Q: What does Boltzmann transport with scattering in proportion to the density of states (r2SCAN's bands fitted to HSE06's, with spin-orbit coupling) give for CaSnSe2 in I41/amd (temperature: 300, bands: hse06, doping: 19)?
A: The Seebeck coefficient with 10¹⁹ electrons per cm³ at 300 K, with scattering in proportion to the density of states is -206 μV/K and the Seebeck coefficient with 10¹⁹ holes per cm³ at 300 K, with scattering in proportion to the density of states is 239 μV/K.

Q: What does r2SCAN give for orthorhombic PdSr2(001) surface in Pnma, #62?
A: The surface energy is 0.38 J/m2.

Task: estimate the phonons at Γ and the response to a field (r2SCAN) result for La3InPo6 in Cmc21 (temperature: 900, bands: hse06, carriers: holes, doping: 19).
Answer: static permittivity, as AMSET was given it 16.8 and polar phonon's effective energy 16 meV

Task: estimate the r2SCAN result for CoNi3Be4 in Im-3m.
Answer: phonon-limited resistivity at 300 K along the best direction in r2SCAN 3.67 μΩ cm, ratio of the highest to the lowest resistivity by direction in r2SCAN 1.00, phonon-limited resistivity at 77 K by Ziman's formula in r2SCAN 0.24 μΩ cm, rise of the phonon-limited resistivity with temperature at 300 K 0.457 % per K, Drude lifetime of the electrons at 300 K in r2SCAN 50.0 fs and plasma energy in r2SCAN 5.17 eV